Relaxed structures from a DFT study of these cases:
- an O vacancy with added S near the interface of amorphous HfO2 on amorphous InGa3Zn2O8
- an O vacancy near the interface of amorphous HfO2 on amorphous InGa3Zn2O8

They can include metastable forms and reference structures, such as a clean host or a free molecule. Learned potentials proposed many of the starting structures, and made any amorphous part.

A periodic cell (Ga30Hf40In10O159SZn20, charge +6), relaxed in r2SCAN:
260
Lattice="11 0 0 0 11 0 0 0 25.96" pbc="T T T"
Ga 0.877 4.897 0.228
O 0.597 1.373 0.496
Ga 1.842 9.339 0.573
O 4.541 5.709 0.71
O 0.681 7.93 0.708
O 4.404 10.94 0.656
O 10.248 5.816 0.941
O 3.495 8.451 0.917
Zn 4.838 1.854 0.968
In 9.678 2.42 1.08
O 7.698 9.9 1.366
O 1.827 5.583 1.709
O 7.277 5.876 1.669
Zn 7.287 0.81 1.768
Zn 7.172 7.937 1.797
In 9.801 9.867 1.884
O 1.008 10.329 1.936
Zn 5.768 4.588 2.02
O 3.218 1.967 2.116
O 6.226 2.631 2.143
Ga 4.573 9.764 2.116
Ga 1.432 1.314 2.192
Zn 2.735 3.853 2.345
Ga 0.421 6.849 2.292
O 9.271 7.822 2.333
In 3.43 6.827 2.445
O 9.34 0.87 2.506
O 0.839 3.141 2.545
Ga 8.947 5.49 2.549
O 8.886 3.638 2.579
O 5.322 8.069 2.797
O 5.816 0.058 3.034
O 1.635 7.888 3.221
O 4.204 4.833 3.286
O 3.366 10.168 3.452
O 10.602 5.758 3.583
Zn 4.093 1.022 3.683
Zn 7.505 2.832 3.651
Ga 1.511 9.708 3.729
Ga 0.42 4.163 4.035
O 1.196 0.745 4.062
O 10.311 9.702 4.117
O 8.139 6.09 4.227
In 10.104 0.856 4.526
In 9.127 7.937 4.478
Ga 6.785 10.604 4.507
Ga 5.53 7.815 4.647
O 3.628 6.991 4.69
O 7.15 8.835 4.721
O 8.031 0.978 4.958
O 10.42 2.973 5.06
O 1.898 4.717 5.081
Ga 3.742 5.124 5.079
O 3.675 2.014 5.227
O 6.632 3.567 5.166
Ga 7.308 5.201 5.557
O 1.719 9.46 5.622
O 5.821 6.288 5.684
Ga 2.818 8.073 5.945
O 5.901 0.193 6.022
In 1.964 1.156 6.021
Zn 5.068 2.86 6.162
O 4.612 8.684 6.301
O 9.892 7.819 6.411
O 10.865 0.364 6.622
Zn 0.013 9.365 6.564
Ga 7.461 1.082 6.765
Ga 10.559 3.281 6.845
O 3.964 4.529 6.902
Zn 1.741 5.262 6.982
Ga 4.768 10.326 7.138
O 8.204 5.182 7.203
O 1.236 2.648 7.347
Zn 5.612 7.255 7.332
O 10.877 4.996 7.388
O 2.168 7.178 7.42
O 3.118 0.073 7.469
Ga 9.631 6.378 7.481
O 6.301 2.288 7.582
O 9.159 2.279 7.584
O 8.324 10.756 7.807
O 7.241 7.68 8.246
Ga 9.943 0.6 8.27
In 7.749 3.566 8.537
O 0.384 9.765 8.67
O 5.737 10.313 8.712
Ga 4.338 4.681 8.781
Ga 7.441 9.405 8.811
O 4.602 6.676 8.903
Ga 2.161 10.369 8.876
Zn 1.935 2.711 9.05
Zn 5.505 1.414 9.217
O 10.054 6.902 9.226
Ga 2.783 7.303 9.199
O 3.941 2.905 9.378
O 6.159 4.637 9.469
O 2.571 5.403 9.479
O 3.317 9.095 9.541
Ga 10.645 8.593 9.928
O 1.944 0.818 9.963
O 7.258 1.893 9.981
In 6.424 6.676 10.012
O 9.959 1.075 10.132
O 8.867 9.299 10.106
O 8.883 4.035 10.401
Ga 9.441 5.806 10.572
O 1.281 7.559 10.635
Ga 4.768 9.77 10.634
O 6.335 8.725 10.691
O 4.874 0.591 10.884
O 1.517 3.283 10.906
Ga 1.683 5.194 11.042
Ga 8.311 0.854 11.063
Zn 0.55 0.38 11.171
In 3.37 1.953 11.235
Zn 7.173 3.378 11.296
O 8.088 6.753 11.283
O 10.883 5.236 11.567
Ga 7.96 8.703 11.696
In 10.403 3.069 11.834
O 0.005 9.608 11.751
O 5.275 5.958 12.075
O 4.269 9.131 12.332
Ga 1.006 8.175 12.403
O 8.112 10.548 12.354
S 5.636 4.566 12.467
O 7.886 2.037 12.559
O 4.298 3.738 12.612
O 2.68 0.877 12.828
O 10.865 1.281 12.828
O 2.122 5.827 12.793
O 10.518 7.396 13.241
Zn 5.611 8.136 13.208
O 7.477 8.208 13.419
Zn 9.976 10.472 13.35
O 1.088 3.49 13.573
O 9.483 4.143 13.555
Zn 3.331 10.173 13.577
Hf 0.01 5.503 13.681
Ga 2.72 4.276 13.836
O 6.304 4.574 13.824
O 2.001 8.574 13.913
Hf 7.311 0.87 14.176
Hf 1.464 1.476 14.279
Zn 8.802 7.563 14.557
O 3.935 5.29 14.81
Hf 3.026 7.114 14.868
O 0.311 10.826 14.946
O 5.655 1.976 14.983
O 4.855 7.905 14.991
O 8.757 10.733 14.956
O 5.98 10.474 15.11
O 3.038 2.809 15.185
O 1.332 5.775 15.272
O 9.681 5.963 15.278
O 8.411 2.193 15.368
Hf 8.609 4.178 15.393
O 2.843 10.936 15.376
Hf 5.096 3.824 15.544
O 0.585 2.152 16.057
Hf 9.888 0.989 16.201
Hf 4.637 0.572 16.311
O 7.812 7.686 16.324
O 6.853 4.686 16.361
Hf 6.135 8.848 16.364
Hf 1.186 9.559 16.379
O 2.541 7.922 16.599
O 10.754 7.964 16.691
Hf 0.083 5.939 16.889
O 9.874 4.197 16.962
Hf 2.167 2.921 17.191
O 4.3 3.788 17.318
O 4.701 9.851 17.433
O 10.349 10.386 17.391
O 6.001 1.267 17.685
O 5.364 7.391 17.705
O 3.457 1.494 17.823
Hf 9.069 8.601 17.814
O 1.577 4.708 17.865
O 7.431 9.803 17.904
O 9.476 1.699 18.043
Hf 6.734 6.009 17.96
O 2.058 10.109 17.998
Hf 3.476 8.232 18.477
O 1.113 1.996 18.693
O 8.288 6.924 18.795
Hf 5.255 2.829 18.922
Hf 10.352 3.44 18.936
O 10.693 5.852 18.887
O 1.579 7.722 19.174
O 5.956 4.827 19.254
Hf 6.561 0.136 19.405
Hf 10.122 0.248 19.381
Hf 2.708 0.494 19.478
O 3.65 6.379 19.5
O 10.055 8.967 19.514
O 8.769 4.334 19.804
O 6.974 2.189 19.876
Hf 1.66 5.758 19.871
O 4.704 1.008 20.04
O 3.501 9.541 20.057
O 0.868 10.845 20.328
O 8.379 10.915 20.296
O 9.982 2.007 20.525
O 4.135 3.451 20.453
O 0.641 4.01 20.456
Hf 9.418 6.213 20.491
Hf 0.816 8.825 20.721
O 6.216 9.762 20.955
Hf 4.603 5.347 21.143
O 2.426 1.657 21.212
O 0.263 6.818 21.29
Hf 7.754 3.318 21.4
O 8.238 7.579 21.408
Hf 0.617 2.294 21.658
O 2.571 5.649 21.689
O 6.549 4.907 21.817
O 5.279 7.178 21.936
Hf 4.434 9.09 21.91
Hf 8.14 9.561 21.895
O 10.285 9.513 22.014
Hf 4.251 2.074 22.119
O 2.322 8.452 22.106
O 8.998 5.183 22.217
O 6.276 2.221 22.518
O 4.26 0.002 22.55
O 4.203 4.049 22.899
Hf 7.166 6.597 22.896
O 8.748 2.71 23.07
Hf 1.671 6.772 23.131
O 0.539 3.473 23.239
O 0.453 0.944 23.315
O 7.18 8.633 23.482
O 8.677 10.7 23.552
Hf 10.684 10.172 23.856
Hf 9.663 4.348 23.982
O 0.349 8.216 23.965
O 4.296 8.921 24.035
O 3.216 1.757 24.081
Hf 7.144 2.137 24.442
O 5.843 5.931 24.444
O 3.15 6.36 24.392
O 0.34 5.785 24.504
O 8.63 6.358 24.489
Hf 3.946 10.863 24.593
O 6.096 0.276 24.652
Hf 1.304 2.181 24.77
Hf 4.164 4.46 24.831
O 1.926 10.347 25.005
O 8.089 3.832 25.205
Hf 7.498 9.927 25.193
O 5.455 2.986 25.385
Hf 10.21 7.35 25.402
Hf 4.68 7.449 25.382
O 10.718 3.497 25.597
O 2.368 3.83 25.603
O 9.617 9.367 25.558
Zn 7.279 5.481 25.771
O 8.207 1.168 25.927
O 6.388 8.289 25.937

A periodic cell (Ga30Hf40In10O159SZn20, charge +5, net moment 1 μB), relaxed in r2SCAN:
260
Lattice="11 0 0 0 11 0 0 0 25.96" pbc="T T T"
Ga 0.883 4.916 0.202
O 0.599 1.394 0.498
Ga 1.843 9.348 0.565
O 4.546 5.721 0.725
O 0.656 7.961 0.731
O 4.415 10.938 0.654
Zn 4.847 1.856 0.944
O 10.258 5.835 0.941
O 3.491 8.454 0.922
In 9.684 2.424 1.069
O 7.686 9.927 1.355
O 1.841 5.591 1.685
O 7.261 5.862 1.679
Zn 7.288 0.825 1.765
Zn 7.159 7.942 1.798
In 9.789 9.857 1.875
O 1.005 10.334 1.922
Zn 5.761 4.577 2.035
O 3.221 1.966 2.091
Ga 4.571 9.763 2.117
Ga 1.435 1.317 2.187
O 6.223 2.62 2.152
Zn 2.73 3.852 2.32
Ga 0.455 6.829 2.284
O 9.194 7.816 2.322
O 9.344 0.87 2.496
Ga 8.948 5.505 2.542
In 3.456 6.818 2.453
O 0.86 3.149 2.576
O 8.894 3.65 2.553
O 5.317 8.069 2.818
O 5.815 0.05 3.032
O 1.656 7.875 3.223
O 4.18 4.811 3.302
O 3.359 10.178 3.444
Zn 7.536 2.844 3.645
O 10.613 5.766 3.576
Zn 4.118 1.04 3.65
Ga 1.509 9.696 3.703
O 1.182 0.73 4.038
Ga 0.416 4.166 4.065
O 10.313 9.673 4.086
O 8.155 6.063 4.243
In 10.096 0.838 4.515
In 9.115 7.922 4.471
Ga 6.777 10.601 4.508
O 3.629 6.962 4.706
Ga 5.537 7.811 4.674
O 7.153 8.836 4.722
O 8.027 0.965 4.95
O 10.366 2.97 5.034
O 6.646 3.566 5.146
Ga 3.696 5.091 5.099
O 3.691 1.981 5.218
O 1.861 4.721 5.162
Ga 7.301 5.197 5.576
O 1.719 9.454 5.604
O 5.845 6.308 5.71
Ga 2.804 8.052 5.942
O 5.901 0.177 6.032
In 1.992 1.054 5.971
Zn 5.089 2.84 6.145
O 4.603 8.655 6.317
O 9.882 7.784 6.404
Zn 0.008 9.324 6.546
O 10.84 0.316 6.58
Ga 7.481 1.064 6.764
Ga 10.565 3.208 6.825
O 4.07 4.501 6.886
Zn 1.717 5.223 7.105
Ga 4.776 10.295 7.147
O 1.262 2.583 7.233
O 8.153 5.195 7.251
O 10.825 4.927 7.384
O 2.166 7.184 7.431
Zn 5.48 7.169 7.385
O 3.108 0.016 7.477
Ga 9.636 6.346 7.486
O 9.165 2.219 7.582
O 6.338 2.292 7.566
O 8.317 10.693 7.775
O 7.148 7.653 8.243
Ga 9.946 0.507 8.252
In 7.789 3.55 8.546
O 0.378 9.768 8.639
O 5.755 10.319 8.711
Ga 4.29 4.552 8.806
Ga 7.432 9.367 8.807
Zn 1.915 2.293 8.927
Ga 2.195 10.209 8.874
O 4.549 6.511 9.009
Zn 5.52 1.367 9.178
O 3.886 2.741 9.228
O 2.397 5.253 9.231
O 10.139 6.915 9.196
Ga 2.71 7.214 9.249
O 3.435 8.989 9.465
O 6.151 4.522 9.658
O 2.067 0.603 10.038
O 7.249 1.904 9.962
In 6.449 6.635 10.004
Ga 10.679 8.624 9.961
O 9.925 0.943 10.102
O 8.875 9.287 10.099
O 8.933 4.088 10.369
O 0.98 2.9 10.565
Ga 9.637 5.804 10.572
O 1.319 7.718 10.576
Ga 4.777 9.735 10.65
O 6.349 8.689 10.692
Ga 1.679 4.566 10.752
O 4.962 0.558 10.909
Ga 8.284 0.827 11.01
Zn 0.548 0.434 11.186
In 3.426 1.893 11.209
Zn 7.097 3.425 11.233
O 8.214 6.776 11.177
O 3.341 4.016 11.623
O 0.104 5.202 11.579
Ga 7.986 8.725 11.692
O 0.048 9.609 11.825
In 10.193 3.027 11.867
O 5.723 6.111 12.343
O 4.241 9.103 12.338
O 8.037 10.591 12.342
Ga 1.089 8.091 12.445
O 8.011 2.126 12.471
S 6.922 5.273 12.728
O 2.793 0.919 12.884
O 10.953 1.346 12.869
O 2.117 6.303 13.012
O 10.521 7.364 13.228
Zn 5.634 8.188 13.245
Ga 2.895 4.578 13.279
O 7.529 8.182 13.394
Zn 10.113 10.509 13.376
O 1.361 3.623 13.617
O 9.595 4.159 13.6
Zn 3.309 10.153 13.597
Hf 0.128 5.511 13.742
Hf 7.385 0.891 14.131
O 6.74 4.686 14.138
O 1.941 8.672 14.067
Hf 1.601 1.601 14.314
O 4.014 5.202 14.572
Zn 8.892 7.631 14.571
O 5.782 2.082 14.875
Hf 3.002 7.102 14.863
O 8.841 10.772 14.907
O 4.854 7.917 15.006
O 0.397 10.951 14.988
O 6.009 10.567 15.097
O 8.491 2.227 15.323
O 9.704 5.978 15.289
O 3.285 2.533 15.409
Hf 8.603 4.219 15.441
O 1.363 5.811 15.408
O 2.89 10.88 15.414
Hf 5.103 3.848 15.55
O 0.633 2.292 16.046
Hf 4.614 0.729 16.235
Hf 9.966 1.058 16.18
O 7.816 7.787 16.291
Hf 1.25 9.591 16.336
Hf 6.109 8.935 16.374
O 6.87 4.636 16.554
O 2.562 7.947 16.625
O 10.748 8.016 16.671
Hf 0.064 5.994 16.929
O 9.861 4.261 17.026
Hf 2.205 2.976 17.227
O 4.296 3.931 17.333
O 4.713 9.961 17.447
O 10.345 10.438 17.377
O 6.002 1.367 17.639
O 5.369 7.465 17.722
Hf 9.074 8.666 17.782
O 3.504 1.576 17.899
O 1.553 4.733 17.939
O 7.433 9.873 17.889
O 9.52 1.76 18.026
Hf 6.716 6.053 18.013
O 2.067 10.146 18.001
Hf 3.482 8.295 18.465
O 1.132 2.021 18.705
O 8.31 6.969 18.772
Hf 5.248 2.889 18.908
Hf 10.384 3.49 18.945
O 10.709 5.912 18.935
O 1.585 7.766 19.189
O 5.939 4.901 19.336
Hf 6.55 0.186 19.365
Hf 10.122 0.291 19.36
Hf 2.72 0.524 19.481
O 3.654 6.434 19.518
O 10.056 9.013 19.505
O 8.787 4.384 19.826
O 6.973 2.245 19.854
Hf 1.671 5.801 19.885
O 4.726 1.05 20.053
O 3.495 9.587 20.073
O 0.856 10.892 20.337
O 8.369 10.962 20.276
O 9.983 2.045 20.521
O 4.125 3.484 20.454
O 0.658 4.041 20.491
Hf 9.421 6.266 20.496
Hf 0.815 8.869 20.71
O 6.213 9.796 20.928
Hf 4.614 5.381 21.144
O 2.436 1.67 21.227
O 0.267 6.865 21.316
Hf 7.76 3.352 21.385
O 8.213 7.62 21.398
Hf 0.623 2.311 21.648
O 2.584 5.686 21.707
O 6.556 4.928 21.851
O 5.288 7.208 21.944
Hf 4.44 9.119 21.899
Hf 8.123 9.604 21.873
O 10.267 9.535 22.015
Hf 4.265 2.096 22.105
O 2.321 8.496 22.114
O 9.002 5.247 22.237
O 6.289 2.236 22.51
O 4.277 0.024 22.554
O 4.21 4.063 22.901
Hf 7.173 6.626 22.901
O 8.76 2.739 23.052
Hf 1.674 6.816 23.125
O 0.543 3.483 23.244
O 0.451 0.958 23.318
O 7.175 8.67 23.477
O 8.66 10.739 23.546
Hf 10.662 10.197 23.847
Hf 9.669 4.367 23.971
O 0.349 8.25 23.98
O 4.298 8.938 24.037
O 3.221 1.774 24.086
Hf 7.156 2.157 24.427
O 5.836 5.951 24.449
O 3.142 6.377 24.405
O 0.338 5.812 24.496
O 8.616 6.395 24.511
Hf 3.948 10.881 24.59
O 6.095 0.307 24.657
Hf 1.309 2.194 24.765
Hf 4.169 4.477 24.826
O 1.936 10.369 25.01
O 8.09 3.857 25.184
Hf 7.489 9.946 25.188
O 5.466 3.007 25.384
Hf 10.204 7.37 25.402
Hf 4.674 7.465 25.379
O 10.72 3.517 25.595
O 2.373 3.843 25.6
O 9.601 9.387 25.552
Zn 7.269 5.491 25.776
O 8.216 1.195 25.919
O 6.385 8.302 25.941

A periodic cell (Ga30Hf40In10O159SZn20, charge +6), relaxed in HSE06:
260
Lattice="11 0 0 0 11 0 0 0 25.96" pbc="T T T"
Ga 0.882 4.91 0.195
O 0.598 1.399 0.504
Ga 1.835 9.357 0.581
O 4.545 5.724 0.728
O 0.634 7.989 0.744
O 4.415 10.943 0.656
O 10.262 5.854 0.93
O 3.48 8.456 0.911
Zn 4.831 1.86 0.98
In 9.68 2.412 1.058
O 7.702 9.928 1.328
Zn 7.282 0.809 1.747
O 1.837 5.597 1.667
O 7.266 5.856 1.694
Zn 7.174 7.949 1.774
In 9.777 9.856 1.88
O 0.993 10.354 1.938
Zn 5.749 4.583 2.04
O 3.21 1.951 2.131
O 6.252 2.629 2.127
Ga 4.554 9.783 2.116
Ga 1.421 1.317 2.201
Zn 2.721 3.848 2.322
Ga 0.463 6.836 2.271
In 3.439 6.822 2.425
O 9.174 7.821 2.36
O 9.338 0.874 2.505
O 8.95 3.668 2.548
Ga 8.953 5.53 2.548
O 0.862 3.142 2.568
O 5.317 8.09 2.755
O 5.796 0.059 3.047
O 1.649 7.888 3.219
O 4.151 4.813 3.307
O 3.336 10.15 3.453
Zn 7.568 2.851 3.599
O 10.627 5.778 3.555
Zn 4.041 1.002 3.713
Ga 1.461 9.713 3.714
Ga 0.344 4.143 4.012
O 1.165 0.76 4.09
O 10.303 9.685 4.072
O 8.235 6.032 4.301
In 10.095 0.826 4.529
In 9.118 7.937 4.496
Ga 6.78 10.629 4.511
Ga 5.553 7.836 4.574
O 3.64 6.981 4.66
O 7.16 8.862 4.702
O 8.055 0.949 4.974
O 10.353 2.976 5.059
O 6.666 3.51 5.122
O 1.8 4.773 5.103
Ga 3.652 5.122 5.095
O 3.632 1.959 5.282
Ga 7.277 5.147 5.551
O 5.898 6.354 5.593
O 1.665 9.477 5.597
Ga 2.86 8.164 5.818
O 5.903 0.244 6.02
In 1.901 1.163 6.067
Zn 5.08 2.849 6.118
O 4.637 8.733 6.202
O 9.841 7.816 6.457
O 10.817 0.323 6.704
Zn 1.267 5.693 6.695
Zn 0.032 9.327 6.681
Ga 7.466 1.151 6.753
Ga 10.441 3.347 6.84
O 4.171 4.534 6.793
Ga 4.759 10.351 7.093
Zn 5.738 7.321 7.204
O 1.072 2.637 7.335
O 10.611 5.1 7.338
O 7.97 5.163 7.302
O 2.155 7.286 7.302
O 3.087 0.02 7.476
O 6.293 2.304 7.603
O 9.048 2.321 7.579
Ga 9.276 6.476 7.566
O 8.27 10.815 7.856
O 7.389 7.654 8.206
Ga 9.857 0.711 8.284
In 7.653 3.567 8.719
Ga 4.314 4.674 8.677
O 4.666 6.773 8.708
O 0.461 9.579 8.709
O 5.715 10.155 8.651
Ga 7.48 9.412 8.799
Ga 2.151 10.354 8.914
Zn 1.901 2.802 8.963
Ga 2.889 7.337 9.014
Zn 5.362 1.476 9.113
O 3.859 2.912 9.215
O 9.854 6.836 9.34
O 2.66 5.517 9.418
O 6.04 4.715 9.574
O 3.27 9.055 9.62
O 1.776 0.839 9.906
In 6.375 6.745 9.905
Ga 10.668 8.484 9.973
O 8.929 9.227 10.1
O 9.822 1.069 10.156
O 6.971 2.108 10.152
O 9.207 3.804 10.23
Ga 9.539 5.536 10.539
O 6.482 8.738 10.586
Ga 4.819 9.746 10.559
O 4.698 0.554 10.65
O 1.208 7.46 10.674
O 1.533 3.417 10.803
Ga 1.665 5.404 10.926
Zn 0.436 0.307 11.153
Ga 8.224 1.284 11.171
In 3.227 1.887 11.173
O 7.962 6.109 11.448
Zn 6.152 3.153 11.638
O 10.94 5.245 11.649
Ga 7.995 9.127 11.682
In 10.637 3.058 11.78
O 10.973 9.549 11.831
O 4.337 3.311 12.25
O 5.759 6.266 12.215
O 4.575 9.211 12.322
O 8.078 10.845 12.33
S 6.933 5.338 12.386
Ga 1.019 8.128 12.443
O 7.578 2.245 12.706
O 2.283 5.845 12.678
O 2.62 0.687 12.754
O 10.946 1.306 12.819
Ga 3.155 4.266 13.22
O 7.743 8.257 13.223
O 10.683 7.272 13.35
Zn 5.814 8.126 13.259
Zn 10.093 10.549 13.418
Zn 3.424 10.078 13.52
O 1.55 3.447 13.586
O 9.855 3.931 13.654
Hf 0.271 5.37 13.759
O 7.428 5.392 13.778
O 2.201 8.446 13.816
Hf 7.347 0.912 14.25
Hf 1.689 1.44 14.332
Zn 8.963 7.537 14.5
O 4.115 5.133 14.564
Hf 3.153 7.017 14.853
O 8.855 10.759 14.931
O 5.779 2.029 15.024
O 4.987 7.838 14.985
O 0.429 10.838 14.983
O 6.01 10.511 15.145
Hf 8.687 4.188 15.316
O 9.845 5.893 15.252
O 8.495 2.199 15.411
O 1.499 5.776 15.355
O 2.919 10.768 15.364
O 3.287 2.391 15.456
Hf 5.064 3.766 15.64
O 0.651 2.203 16.016
Hf 9.986 1.006 16.191
O 7.911 7.778 16.213
Hf 4.61 0.628 16.299
O 6.849 4.655 16.301
Hf 6.178 8.882 16.404
Hf 1.28 9.526 16.394
O 2.663 7.915 16.564
O 10.838 7.942 16.7
Hf 0.138 5.912 16.908
O 9.854 4.227 17.003
Hf 2.186 2.859 17.25
O 4.264 3.84 17.38
O 10.395 10.379 17.383
O 4.738 9.864 17.465
O 6.008 1.28 17.688
O 5.435 7.374 17.702
Hf 9.127 8.599 17.768
O 3.507 1.488 17.942
O 1.561 4.649 17.905
Hf 6.773 5.954 17.93
O 7.469 9.786 17.906
O 9.529 1.692 18.032
O 2.114 10.081 18.02
Hf 3.535 8.218 18.469
O 1.105 1.928 18.696
O 8.335 6.898 18.718
Hf 5.266 2.804 18.95
Hf 10.372 3.435 18.929
O 10.733 5.864 18.906
O 6.012 4.79 19.237
O 1.637 7.705 19.173
Hf 6.59 0.127 19.396
Hf 10.175 0.247 19.363
Hf 2.765 0.441 19.536
O 3.687 6.35 19.497
O 10.092 8.947 19.496
O 8.806 4.335 19.825
O 6.997 2.176 19.886
Hf 1.687 5.742 19.876
O 4.753 1.002 20.094
O 3.568 9.518 20.063
O 0.903 10.813 20.342
O 8.417 10.896 20.263
O 10.018 1.99 20.519
O 4.164 3.452 20.476
O 0.672 3.991 20.456
Hf 9.431 6.22 20.472
Hf 0.824 8.797 20.703
O 6.248 9.769 20.956
O 2.45 1.65 21.217
Hf 4.615 5.349 21.152
O 0.284 6.807 21.294
Hf 7.757 3.33 21.395
O 8.229 7.574 21.375
Hf 0.638 2.291 21.652
O 2.594 5.654 21.694
O 6.556 4.916 21.816
O 5.294 7.178 21.942
Hf 4.47 9.089 21.917
Hf 8.165 9.558 21.868
O 10.301 9.49 22.011
Hf 4.271 2.071 22.128
O 2.346 8.451 22.094
O 8.997 5.214 22.221
O 6.287 2.241 22.53
O 4.272 10.998 22.561
O 4.21 4.048 22.908
Hf 7.181 6.603 22.889
O 8.752 2.727 23.058
Hf 1.695 6.79 23.123
O 0.54 3.465 23.241
O 0.465 0.945 23.32
O 7.199 8.636 23.459
O 8.691 10.693 23.532
Hf 10.691 10.174 23.839
Hf 9.671 4.352 23.965
O 0.388 8.232 23.977
O 4.307 8.926 24.043
O 3.219 1.755 24.087
Hf 7.143 2.162 24.444
O 3.162 6.366 24.401
O 0.352 5.798 24.489
O 5.847 5.939 24.452
O 8.638 6.377 24.492
Hf 3.953 10.867 24.595
O 6.109 0.292 24.657
Hf 1.309 2.189 24.77
Hf 4.174 4.473 24.826
O 1.94 10.366 25.024
O 8.09 3.857 25.178
Hf 7.508 9.929 25.162
O 5.452 2.998 25.396
Hf 10.223 7.358 25.383
Hf 4.688 7.456 25.384
O 9.616 9.368 25.537
O 10.72 3.514 25.596
O 2.376 3.833 25.601
Zn 7.294 5.497 25.78
O 8.227 1.202 25.911
O 6.405 8.289 25.918
